First-principles data

Calculations on ordered Cs<sub>0.5</sub>Rb<sub>0.5</sub>Br (space group R-3m, #166) with r²SCAN+rVV10 yield a volume of 43.5 Å³/atom.

Calculations on LuOs<sub>2</sub>Be<sub>4</sub> (space group P4<sub>2</sub>/mnm, #136) with r2SCAN meta-GGA yield a density of 11.24 g/cm³, an energy above competing phases of 308 meV/atom, a cohesive energy of 5.13 eV/atom and a states at Fermi level of 0.31 per eV per atom.

With the Bethe-Salpeter equation (on r²SCAN's bands), we obtain for K<sub>2</sub>NiCl<sub>6</sub> (space group Fm-3m, #225) (gap: HSE06) a binding energy of the lowest singlet exciton by the Bethe-Salpeter equation of 0.597 eV and a height of the lowest singlet exciton above the lowest triplet of 294.4 meV.

Calculations on Cs<sub>2</sub>TlScF<sub>6</sub> (space group I4/m, #87) with DD-RSH-CAM with spin-orbit coupling yield a calculated excess of the least direct gap over the band gap by DD-RSH-CAM of 0.13 eV.

With r²SCAN+rVV10, we obtain for TlCuTe<sub>4</sub> (space group P2<sub>1</sub>2<sub>1</sub>2<sub>1</sub>, #19) a calculated band gap of 0.38 eV.

Calculations on cubic Laves phase CeNi<sub>2</sub> with r2SCAN meta-GGA yield a formation energy of -0.31 eV/atom.

With r2SCAN meta-GGA, we obtain for MnFeGaGe<sub>2</sub> (space group P3m1, #156) a shear modulus of 26 GPa and a Young's modulus of 72 GPa.

Calculations on Na5Al2OsO8 (space group C2/m) with r2SCAN meta-GGA yield a density of 4.90 g/cm³ and a cohesive energy of 4.81 eV/atom.